First-principles data

mBJ predicts that Pb₂HfSnO₆ [I4mm] (at 6 GPa) has a mean electron effective mass of 0.36 m_e.
DFT-LDA gives Pt₅NiGe₂Si₂ [Cm] (-1% (001) biaxial strain) a volume of 14.4 Å³/atom.
PBE+D3(BJ) predicts that NbWS₂Se₂ [P6̄m2] (+2% (0001) biaxial strain) has a density of states within about 0.2 eV of the Fermi level of 0.451 states/eV per atom, an energy relative to the unstrained cell of 10.31 meV/atom and a mean in-plane stress, positive in tension of 4.409 GPa.
GGA-PBEsol gives In2Ga3NAs4 [R3m] a formation energy of -0.16 eV/atom.
DFT-LDA gives Hf2ZrTiO8 [P2] (+1.6% uniaxial strain along [001]) a mean electron effective mass of 0.92 m_e.
DFT-LDA predicts that Sr₂OsGaO₆ [Fm3̄m] (remark: not the ground state) has a net magnetic moment of 0.15 μB/atom.
GGA-PBEsol gives KInOSe [Pmm2] (-1.2% uniaxial strain along [100]) a density of states within about 0.2 eV of the Fermi level of 0.157 states/eV per atom, a mean Fermi velocity of 3.267 10⁵ m/s, an energy relative to the unstrained cell of 1.029 meV/atom and a uniaxial stress, positive in tension of -0.925 GPa.
PET-MAD-S 1.6 (machine-learned potential) gives Au₃AsS₃ [R3c] a lowest optical phonon at the zone centre (negative if imaginary) of 29.28 cm⁻¹.